First-principles data

gas-phase proton-transfer reaction Hf(NH2)2I2 + NH3 → Hf(NH2)3I + HI
functional: collision-limit rate theory on PW6B95-D3(BJ)//ωB97X-D3(BJ)
remark: the same calculation in ωB97M-V missed its lab check on rates; no saddle was found, and the real rate may be far lower; a second search found a slower path, over a saddle
base-10 logarithm of an upper limit to the limiting high-pressure rate constant k∞ in cm³ molecule⁻¹ s⁻¹ at 100 °C: -21.1
base-10 logarithm of an upper limit to the limiting high-pressure rate constant k∞ in cm³ molecule⁻¹ s⁻¹ at 200 °C: -18.6
base-10 logarithm of an upper limit to the limiting high-pressure rate constant k∞ in cm³ molecule⁻¹ s⁻¹ at 300 °C: -16.9
base-10 logarithm of an upper limit to the limiting high-pressure rate constant k∞ in cm³ molecule⁻¹ s⁻¹ at 400 °C: -15.7

bimolecular gas-phase exchange ZrF4 + TiCl4 → ZrClF3 + TiCl3F
functional: collision-limit rate theory on ωB97M-V//ωB97X-D3(BJ)
remark: not checked against measurements; no saddle was found, and the real rate may be far lower
base-10 logarithm of an upper limit to the limiting high-pressure rate constant k∞ in cm³ molecule⁻¹ s⁻¹ at 100 °C: -9.6
base-10 logarithm of an upper limit to the limiting high-pressure rate constant k∞ in cm³ molecule⁻¹ s⁻¹ at 200 °C: -9.6
base-10 logarithm of an upper limit to the limiting high-pressure rate constant k∞ in cm³ molecule⁻¹ s⁻¹ at 300 °C: -9.5
base-10 logarithm of an upper limit to the limiting high-pressure rate constant k∞ in cm³ molecule⁻¹ s⁻¹ at 400 °C: -9.5

bimolecular gas-phase exchange HfH2F2 + AlH3 → HfH3F + AlH2F
functional: collision-limit rate theory on PBE0-D3(BJ)//ωB97X-D3(BJ)
remark: not checked against measurements; no saddle was found, and the real rate may be far lower; the pair may be trapped as a complex
base-10 logarithm of an upper limit to the limiting high-pressure rate constant k∞ in cm³ molecule⁻¹ s⁻¹ at 100 °C: -17.0
base-10 logarithm of an upper limit to the limiting high-pressure rate constant k∞ in cm³ molecule⁻¹ s⁻¹ at 200 °C: -15.3
base-10 logarithm of an upper limit to the limiting high-pressure rate constant k∞ in cm³ molecule⁻¹ s⁻¹ at 300 °C: -14.2
base-10 logarithm of an upper limit to the limiting high-pressure rate constant k∞ in cm³ molecule⁻¹ s⁻¹ at 400 °C: -13.4

gas-phase ligand exchange MgCp2 + AlH3 → MgHCp + AlH2Cp
functional: collision-limit rate theory on CCSD(T)//ωB97X-D3(BJ)
remark: not checked against measurements; no saddle was found, and the real rate may be far lower
base-10 logarithm of an upper limit to the limiting high-pressure rate constant k∞ in cm³ molecule⁻¹ s⁻¹ at 100 °C: -19.2
base-10 logarithm of an upper limit to the limiting high-pressure rate constant k∞ in cm³ molecule⁻¹ s⁻¹ at 200 °C: -16.6
base-10 logarithm of an upper limit to the limiting high-pressure rate constant k∞ in cm³ molecule⁻¹ s⁻¹ at 300 °C: -15.0
base-10 logarithm of an upper limit to the limiting high-pressure rate constant k∞ in cm³ molecule⁻¹ s⁻¹ at 400 °C: -13.8

abstraction reaction Hf(CH3O)4 + Cl → Hf(CH3O)3(HCHO) + HCl in the gas phase
functional: collision theory for hard spheres 5 Å across
remark: not checked against measurements; no saddle was found, and the real rate may be far lower
base-10 logarithm of an upper limit to the limiting high-pressure rate constant k∞ in cm³ molecule⁻¹ s⁻¹ at 100 °C: -9.4
base-10 logarithm of an upper limit to the limiting high-pressure rate constant k∞ in cm³ molecule⁻¹ s⁻¹ at 200 °C: -9.4
base-10 logarithm of an upper limit to the limiting high-pressure rate constant k∞ in cm³ molecule⁻¹ s⁻¹ at 300 °C: -9.3
base-10 logarithm of an upper limit to the limiting high-pressure rate constant k∞ in cm³ molecule⁻¹ s⁻¹ at 400 °C: -9.3

the gas-phase protolysis ScCl2I + HI → ScClI2 + HCl
functional: collision-limit rate theory on PBE0-D3(BJ)//ωB97X-D3(BJ)
remark: the same calculation in ωB97M-V missed its lab check on rates; no saddle was found, and the real rate may be far lower
base-10 logarithm of an upper limit to the limiting high-pressure rate constant k∞ in cm³ molecule⁻¹ s⁻¹ at 100 °C: -10.9
base-10 logarithm of an upper limit to the limiting high-pressure rate constant k∞ in cm³ molecule⁻¹ s⁻¹ at 200 °C: -10.6
base-10 logarithm of an upper limit to the limiting high-pressure rate constant k∞ in cm³ molecule⁻¹ s⁻¹ at 300 °C: -10.4
base-10 logarithm of an upper limit to the limiting high-pressure rate constant k∞ in cm³ molecule⁻¹ s⁻¹ at 400 °C: -10.3

gas-phase proton-transfer reaction Sc(NH2)2Br + NH3 → Sc(NH2)3 + HBr
functional: collision-limit rate theory on CCSD(T)//ωB97X-D3(BJ)
remark: the same calculation in ωB97M-V missed its lab check on rates; no saddle was found, and the real rate may be far lower; the pair may be trapped as a complex
base-10 logarithm of an upper limit to the limiting high-pressure rate constant k∞ in cm³ molecule⁻¹ s⁻¹ at 100 °C: -27.2
base-10 logarithm of an upper limit to the limiting high-pressure rate constant k∞ in cm³ molecule⁻¹ s⁻¹ at 200 °C: -23.4
base-10 logarithm of an upper limit to the limiting high-pressure rate constant k∞ in cm³ molecule⁻¹ s⁻¹ at 300 °C: -20.9
base-10 logarithm of an upper limit to the limiting high-pressure rate constant k∞ in cm³ molecule⁻¹ s⁻¹ at 400 °C: -19.1

gas-phase ligand exchange Ir(EtCp)(cod) + AlCl3 → Ir(cod)Cl + Al(EtCp)Cl2, cod: 1,5-cyclooctadiene
functional: collision-limit rate theory on ωB97M-V//ωB97X-D3(BJ)
remark: not checked against measurements; no saddle was found, and the real rate may be far lower; one step's saddle wasn't found in DFT
base-10 logarithm of an upper limit to the limiting high-pressure rate constant k∞ in cm³ molecule⁻¹ s⁻¹ at 100 °C: -30.6
base-10 logarithm of an upper limit to the limiting high-pressure rate constant k∞ in cm³ molecule⁻¹ s⁻¹ at 200 °C: -25.8
base-10 logarithm of an upper limit to the limiting high-pressure rate constant k∞ in cm³ molecule⁻¹ s⁻¹ at 300 °C: -22.6
base-10 logarithm of an upper limit to the limiting high-pressure rate constant k∞ in cm³ molecule⁻¹ s⁻¹ at 400 °C: -20.4

bimolecular gas-phase exchange TaH3I2 + BH3 → TaH4I + BH2I
functional: collision-limit rate theory on ωB97M-V//ωB97X-D3(BJ)
remark: not checked against measurements; no saddle was found, and the real rate may be far lower; the pair may be trapped as a complex
base-10 logarithm of an upper limit to the limiting high-pressure rate constant k∞ in cm³ molecule⁻¹ s⁻¹ at 100 °C: -24.5
base-10 logarithm of an upper limit to the limiting high-pressure rate constant k∞ in cm³ molecule⁻¹ s⁻¹ at 200 °C: -21.1
base-10 logarithm of an upper limit to the limiting high-pressure rate constant k∞ in cm³ molecule⁻¹ s⁻¹ at 300 °C: -18.8
base-10 logarithm of an upper limit to the limiting high-pressure rate constant k∞ in cm³ molecule⁻¹ s⁻¹ at 400 °C: -17.2

gas-phase proton-transfer reaction Hf(NH2)F3 + NH3 → Hf(NH2)2F2 + HF
functional: collision-limit rate theory on CCSD(T)//ωB97X-D3(BJ)
remark: the same calculation in ωB97M-V missed its lab check on rates; no saddle was found, and the real rate may be far lower
base-10 logarithm of an upper limit to the limiting high-pressure rate constant k∞ in cm³ molecule⁻¹ s⁻¹ at 100 °C: -24.6
base-10 logarithm of an upper limit to the limiting high-pressure rate constant k∞ in cm³ molecule⁻¹ s⁻¹ at 200 °C: -21.3
base-10 logarithm of an upper limit to the limiting high-pressure rate constant k∞ in cm³ molecule⁻¹ s⁻¹ at 300 °C: -19.2
base-10 logarithm of an upper limit to the limiting high-pressure rate constant k∞ in cm³ molecule⁻¹ s⁻¹ at 400 °C: -17.6

the gas-phase protolysis RhCl3 + CH3CH(CH3)OH → Rh(CH3CH(CH3)O)Cl2 + HCl
functional: collision-limit rate theory on PW6B95-D3(BJ)//ωB97X-D3(BJ)
remark: the same calculation in ωB97M-V missed its lab check on rates; no saddle was found, and the real rate may be far lower; a ground state's spin is unsure
base-10 logarithm of an upper limit to the limiting high-pressure rate constant k∞ in cm³ molecule⁻¹ s⁻¹ at 100 °C: -12.2
base-10 logarithm of an upper limit to the limiting high-pressure rate constant k∞ in cm³ molecule⁻¹ s⁻¹ at 200 °C: -12.0
base-10 logarithm of an upper limit to the limiting high-pressure rate constant k∞ in cm³ molecule⁻¹ s⁻¹ at 300 °C: -11.9
base-10 logarithm of an upper limit to the limiting high-pressure rate constant k∞ in cm³ molecule⁻¹ s⁻¹ at 400 °C: -11.7

gas-phase proton-transfer reaction Rh(OH)Cl2 + H2O → Rh(OH)2Cl + HCl
functional: collision-limit rate theory on r2SCAN-D4//ωB97X-D3(BJ)
remark: the same calculation in ωB97M-V missed its lab check on rates; no saddle was found, and the real rate may be far lower; a ground state's spin is unsure
base-10 logarithm of an upper limit to the limiting high-pressure rate constant k∞ in cm³ molecule⁻¹ s⁻¹ at 100 °C: -16.1
base-10 logarithm of an upper limit to the limiting high-pressure rate constant k∞ in cm³ molecule⁻¹ s⁻¹ at 200 °C: -14.7
base-10 logarithm of an upper limit to the limiting high-pressure rate constant k∞ in cm³ molecule⁻¹ s⁻¹ at 300 °C: -13.8
base-10 logarithm of an upper limit to the limiting high-pressure rate constant k∞ in cm³ molecule⁻¹ s⁻¹ at 400 °C: -13.1